DFT results

* Na2AgPd3Al4 (P-4m2): LDA (remark: doubtful: it includes the strain energy of another functional's geometry) enthalpy of formation -0.37 eV/atom
* C4H6Se4 (P21/c, monoclinic): r²SCAN+D3(BJ) (remark: doubtful: the cell's symmetry or starting geometry may have kept it from a lower structure) enthalpy of formation 0.12 eV/atom
* Hg2PbS3 (P-3m1, trigonal): GGA-PBEsol enthalpy of formation -0.26 eV/atom
* Cr8Os (I4/mmm, tetragonal): GGA-PBEsol enthalpy of formation 0.04 eV/atom
* SnPb5Se3TeS2 (Cm): r²SCAN (remark: doubtful: it includes the strain energy of another functional's geometry) enthalpy of formation -0.57 eV/atom
* Y2CuAgO4 (P-6m2, hexagonal): HSE06 enthalpy of formation -2.51 eV/atom
* Mg2ZrPbO6 (R3, rhombohedral): HSE06 enthalpy of formation -2.45 eV/atom
* NaIrS2 (P-3m1, trigonal): r²SCAN enthalpy of formation -0.88 eV/atom